Crystal; Space group; Case; Method; Result; experimental value
tetragonal TaIrCo₂; #123; -; PBEsol; "calculated density 16.07 g/cm^3; nearest-neighbor distance averaged over all atoms 2.611 Å; unit-cell parameter a 3.722 Å; length of lattice vector c 3.663 Å; average distance from the Ir site to its 12 nearest neighbors 2.618 Å"; -
α-vanadium pentoxide; -; under an applied pressure of 5 GPa; PBE; "calculated density 3.543 g/cm^3; nearest-neighbor distance averaged over all atoms 1.696 Å; minimum nearest-neighbour distance for V 1.592 Å"; V2O5 (Pmmn) at ambient pressure: density = 3.357 g/cm³
rhombohedral Co₃PtSi₄; #146; -; PBEsol; "calculated density 8.703 g/cm^3; nearest-neighbor distance averaged over all atoms 2.350 Å; unit-cell parameter a 6.364 Å; length of lattice vector c 7.904 Å; average distance from the Pt site to its 13 nearest neighbors 2.617 Å"; -
PtHf3C3Sn; P3m1; at 6 GPa; PBEsol; "calculated density 11.04 g/cm^3; nearest-neighbor distance averaged over all atoms 2.199 Å; average distance from the Pt site to its 7 nearest neighbors 3.050 Å"; -
trigonal Ga₃P₂Sb; #156; -; LDA; "calculated density 4.892 g/cm^3; nearest-neighbor distance averaged over all atoms 2.376 Å; unit-cell parameter a 3.973 Å; length of lattice vector c 9.758 Å; average distance from the Ga site to its 4 nearest neighbors 2.439 Å"; -
rhombohedral ordered Mg₀.₅Cd₀.₅SnO₃; #146; -; PBE; "calculated density 6.205 g/cm^3; nearest-neighbor distance averaged over all atoms 2.094 Å; unit-cell parameter a 5.455 Å; length of lattice vector c 14.65 Å; average distance from the Mg site to its 6 nearest neighbors 2.169 Å"; -
tetragonal PbCaTi₂O₆; #121; -; r2SCAN; "calculated density 6.198 g/cm^3; nearest-neighbor distance averaged over all atoms 2.079 Å; unit-cell parameter a 5.463 Å; length of lattice vector c 7.881 Å; average distance from the Ti site to its 6 nearest neighbors 1.965 Å"; -
tetragonal ScAg₂; #139; -; PBEsol; "calculated density 8.009 g/cm^3; nearest-neighbor distance averaged over all atoms 2.878 Å; unit-cell parameter a 3.502 Å; length of lattice vector c 8.812 Å; average distance from the Ag site to its 14 nearest neighbors 3.065 Å"; a = 3.519, c = 8.992 Å (MoSi2 type)